We ran r2SCAN + T-matrix and Boltzmann transport on a substitutional arsenic atom (AsSi) in Si (defects of charge +1 at 1×10²⁰ cm⁻³, 300 K, single-mode relaxation time approximation, no scattering by free electrons or holes) (remark: this method missed its lab check on dopants that give free carriers) and found that its phonon frequency (below which 50% of the heat is carried) is 1.8 THz and its phonon mean free path (below which 50% of the heat is carried) is 1100 nm.
We ran r2SCAN on r2SCAN+rVV10 geometries on the reaction Si-N + H2 → Si-H + H-N of one molecule with one Si-N bond in amorphous SiOCN with 11% H (modelled as Si40O40N18C10H14) (at one 1.74 Å bond picked for a low transition state, with the attacked Si bonded to 1 O, 1 N and 2 C, and the leaving N to 1 H and 2 Si at angles of 113° and 121° to the bond) (remark: not checked against measurements; the glass is a bond-switching model) and found that its energy of the molecule beside the bond before it reacts (relative to the free gas and the empty glass) is -0.04 eV.
When one Ga atom on free-standing graphene with a divacancy whose 4 rim atoms are replaced by N is calculated with HSE06+rVV10 on r2SCAN+rVV10 geometries (remark: the same calculation in r2SCAN+rVV10 missed its lab check), the binding energy (at its deepest site, against the free atom, positive if bound) is 5.33 eV and the energy relative to an adatom on the pristine sheet (at its deepest site) is -4.33 eV.
When a surface N atom (bonded to 3 Al, and to Al of the adsorbate; 1.7 Å below the adsorbate-free surface's top heavy atom) beside the adsorbed product of the step N-AlEt2* + NH3 → N-AlEt(NH2)* + C2H6 (earlier: AlEt3 monomer binds at N-H and loses Et as C2H6) on AlN(10-10) with coadsorbed NH2 and H, one on each first-layer Al and N atom, respectively (coverage 1.08 × 10¹⁴ cm⁻²) is calculated with PBEsol ΔSCF on r2SCAN+rVV10 geometries (remark: its lab check passed, but had no case like this; the product may have lower forms), the core-level N 1s binding energy (from the vacuum level of the adsorbate-free surface, calibrated to one measured line) is 401.00 eV and the core-level N 1s binding-energy shift (relative to the substrate's own line) is 0.06 eV.
We ran ωB97M-V//r2SCAN+rVV10 on the etch step CH3Cl(g) → CH3 (on 1 O) + Cl (on 1 Al) (CH3Cl breaking its C-Cl bond) on α-Al2O3 (0001), clean surface (1.37 nm² surface cell) (remark: not checked against measurements) and found that its activation barrier (from the adsorbed state) is 1.32 eV, its transition-state energy (relative to the separated reactants) is 0.39 eV and its reverse barrier is 2.25 eV.
We ran ωB97M-V//r2SCAN+rVV10 on the etch reaction 1/2 In2O3(s) + 3 HCl(g) + CH3CN(g) → InCl3(CH3CN)(g) + 1.5 H2O(g) of solid In2O3 (Ia-3) (remark: only r2SCAN+rVV10 has a lab check's verdict; the last uptake includes an O atom's return to its site) and found that its overall reaction energy per atom removed is -1.09 eV.
We ran transition-state theory on r2SCAN+rVV10 on the reaction Mo(MeCp)(CO)2(NO) → O* + C8H7MoNO2* (Mo(MeCp)(CO)2(NO) = dicarbonyl(methylcyclopentadienyl)(nitrosyl)molybdenum) at a full inhibitor layer of acetylacetone (enol) (bound by Hacac → C5H7O2* + ½ H2; 3.3 per nm²) on clean (110) facet of Mo (1.54 nm² periodic slab, gas held at 10 Pa) (remark: not checked against measurements; a higher saddle may lie on the way; a spectator ligand has slipped on or left its metal; the inhibitors move aside, over an unknown barrier; with estimated vibrations) and found that its log10 of the reverse rate constant in s⁻¹ (250 °C) is -12.9.
We ran LC-ωPBE-D3(BJ)/SMD//B3LYP-D4 on the aqueous oxidation of the Ge-Ge bond of GeH2(GeH3)-GeH3 (a cluster model of germanium) by peracetic acid with HF (one-step oxidation by 1 molar preassociated etchant with 3 added explicit waters) (remark: this method missed its lab check; B3LYP-D4 and ωB97M-V disagree, so the saddle may be misplaced; ωB97M-V's barriers for Ge and SiGe are far above those from measured etch rates) and found that its Gibbs energy barrier at 25 °C (largest rise from the reactants or any minimum reached first) is 178.9 kJ/mol and its log10 of the Eyring rate per bond in s⁻¹ (25 °C, 1 mol/L of preassociated etchant) is -18.5.
We ran HSE06 ΔSCF on r2SCAN+rVV10 geometries on an O atom (in C4H10O3P; bonded to H and P, and to Zr of the surface; donating an H bond to O) of reacted BuPO3H2 (split into C4H10O3P (on Zr) and H (on O)) on hydroxylated (-111) face of monoclinic-phase ZrO2 bearing 4.5 bridging OH groups per square nanometer (coverage 0.75 × 10¹⁴ cm⁻²) (remark: not checked against measurements; other products may be lower) and found that its core-level O 1s binding-energy shift (relative to O bonded to H and P in gaseous BuPO3H2) is -1.91 eV.
We ran TASK on r2SCAN geometries on the coherent (111) twin boundary with cations at the boundary plane in cubic PbTe (Fm-3m) (repeat distance 30 Å) (remark: not checked against measurements; a shift away from the gap comes only from the repetition) and found that its calculated band gap narrowing is 0.063 eV, its valence band edge relative to the perfect crystal's is -0.033 eV and its conduction band edge relative to the perfect crystal's is -0.096 eV.
When an In atom (bonded to 5 O; 3.82 Å from the defect) at an O vacancy (charge 0; the missing O was bonded to 2 In and 3 Zn; nearest metals Zn at 1.7 Å, In at 2.0 Å, Zn at 2.2 Å, Zn at 2.6 Å and In at 2.6 Å) in amorphous In-Zn oxide (In:Zn = 1:1) is calculated with LAK on r2SCAN geometries (remark: such values missed their lab check, which had only other elements; a learned potential made the glass), the quadrupole coupling C_Q of ¹¹⁵In is 237 MHz.
When 4L WS2 in the AbA/CaC/AbA/BcB stacking sequence (stacking written from the bottom layer up, anion sites capitalized) is calculated with r2SCAN+rVV10 (remark: not checked against measurements), the interlayer binding energy (per interface) is 22.20 meV/Å².
We ran DD-r2SCAN on B on C's site next to interstitial H in 4H-SiC (P63mc) (in its lowest form at each charge) (remark: the pair may not be bound; not checked against measurements) and found that its relaxation volume (charge -2, Fermi level at the valence band top) is 8.5 Å³, its relaxation volume (charge -2, Fermi level at the conduction band bottom) is 7.5 Å³, its slope of the formation energy with tensile biaxial strain in the (001) plane (charge -2, Fermi level at the valence band top) is -127 meV/%, its slope of the formation energy with tensile strain under uniaxial stress along [100] (charge -2, Fermi level at the valence band top, minimum over orientations) is -58 meV/% and its slope of the formation energy with tensile strain under uniaxial stress along [100] (charge -2, Fermi level at the valence band top, maximum over orientations) is -35 meV/%.
We ran PBEsol ΔSCF on r2SCAN+rVV10 geometries on a C atom (bonded to 3 H and N; C-N 1.48 Å) of intact adsorbed (3-dimethylaminopropyl)dimethylindium on clean amorphous InGaZnO4 surface (coverage 0.86 × 10¹⁴ cm⁻²) (remark: not checked against measurements; one small patch, and a learned potential made the glass; partly dissociated, with a bond stretched by over 18%; at best metastable, as a reacted form is lower) and found that its core-level C 1s binding-energy shift (relative to C bonded to 3 H and N in gaseous InMe2(dmp)) is 0.70 eV.
When an In atom (bonded to 6 O; 2.87 Å from the defect) at an O vacancy (charge +2; the missing O was bonded to 4 In; nearest metals In at 2.1 Å, In at 2.2 Å, In at 2.6 Å, In at 2.9 Å and In at 3.5 Å) in non-crystalline In–Ga–Zn oxide with [In]:[Ga]:[Zn] = 2:1:1 is calculated with LAK on r2SCAN geometries (remark: such values missed their lab check, which had only other elements; a learned potential made the glass; the sign means little, as η is near 1), the quadrupole coupling C_Q of ¹¹⁵In is -315 MHz.
When a surface Si atom (bonded to 4 O, and to S of the adsorbate; 1.5 Å below the adsorbate-free surface's top heavy atom) beside intact adsorbed EtSH on dried amorphous SiO2 surface with strained, exposed Si and a free OH density of 1.4 nm⁻² (coverage 0.69 × 10¹⁴ cm⁻²) is calculated with r2SCAN+rVV10 (remark: one small patch, and a learned potential made the glass; the surface is metastable, as it has a lower form; at best metastable, as a reacted form is lower), the shortest bond length Si-O is 1.69 Å, the longest bond length Si-O is 1.73 Å and the bond length Si-S (to the adsorbate) is 2.35 Å.
When SrTiO3 in the perovskite structure with 1 La and 1 Al substituting for Sr and Ti, respectively, per 4 f.u. (stress-free P2 cell, most stable ordering found, pseudocubic frame with a ≤ b ≤ c) is calculated with LDA (remark: the same calculation in r2SCAN+rVV10 missed its lab check; functionals disagree on whether it's polar; omits the quantum motion that keeps real SrTiO3 non-polar), the soft-mode frequency along a is 93 cm-1, the soft-mode frequency along b is 33 cm-1, the soft-mode frequency along c is 171 cm-1, the soft-mode share of the ionic permittivity along a is 0.16, the soft-mode share of the ionic permittivity along b is 0.33 and the soft-mode share of the ionic permittivity along c is 0.59.
We ran r2SCAN+rVV10 on Ruddlesden-Popper-type Sr2TiO4 (I4/mmm, cell relaxed at zero pressure) (remark: not checked against measurements) and found that its share of O in the valence band edge is 0.97 and its share of Ti in the conduction band edge is 0.95.
We ran r2SCAN + spin-orbit coupling + Boltzmann transport with a constant mean free path on YNiGa (Pnma) (r2SCAN structure, axes b < a < c) (remark: the same calculation in r2SCAN missed its lab check) and found that its apparent carrier density from the size of the mean Hall coefficient at 295 K is 2.19 ×10²² cm⁻³ and its Hall mobility at 295 K per nm of mean free path is 1.78 cm²/(V s).
When the aqueous ligand substitution [NbOF3(H2O)2] + HF → [NbF4(OH)(H2O)] + H2O is calculated with PBE0-D3(BJ)/SMD//B3LYP-D4 with 12 explicit outer waters (remark: not checked against measurements, and ωB97M-V/SMD's mean absolute error on binding constants is 1.8 log units; a species often fell apart among outer waters), the log10 of the equilibrium constant at 25 °C is 0.2.
When the cleavage of adsorbed SiClI3 into adsorbed SiI3 and one Cl adatom on the Si-terminated (021) face of TiSi2 in the C49 structure (lattice constants ordered a < c < b) is calculated with harmonic transition-state theory on optB88-vdW//rev-vdW-DF2 (remark: the same calculation in rev-vdW-DF2 missed its lab check on barriers; the surface itself rearranges; an adsorbate has partly split; the path may rise further; only an estimate, as no saddle converged; further bonds break past the saddle), the log10 of the backward rate constant in s⁻¹ (300 °C, per site at unit coverages) is -2.0.
We ran B2GP-PLYP-D3(BJ)//ωB97X-D3(BJ) on gaseous MoCp(OMe)2⁻ (triplet, anion of: (cyclopentadienyl)dimethoxomolybdenum) and found that its electronic energy of the singlet relative to the triplet is 0.05 eV.
We ran LAK on r2SCAN geometries on a Zn atom (bonded to 4 O; 2.54 Å from the defect) at interstitial H (charge +1; as a hydroxyl; nearest metals Ga at 2.3 Å, Zn at 2.4 Å, Zn at 2.5 Å, Zn at 2.6 Å and In at 3.1 Å) in amorphous In-Ga-Zn oxide (In:Ga:Zn = 1:1:2) (remark: such values missed their lab check; a learned potential made the glass; the sign means little, as η is near 1) and found that its quadrupole coupling C_Q of ⁶⁷Zn is -26.6 MHz.
We ran transition-state theory on ωB97M-V//r2SCAN+rVV10 on tetrakis(dimethylamido)hafnium adsorbed on a full inhibitor layer of 2,2,6,6-tetramethyl-3,5-heptanedione (enol) (bound by Hthd + OH* → C11H19O2* + H2O; 1.7 per nm²) on amorphous HfO2 with 6.7 OH/nm² (1.19 nm² supercell) (remark: not checked against measurements; one patch of a glass that a learned potential made; with estimated vibrations) and found that its log10 of the rate constant of molecular desorption in s⁻¹ (150 °C) is 11.4 and its log10 of the rate constant of molecular desorption in s⁻¹ (250 °C) is 12.9.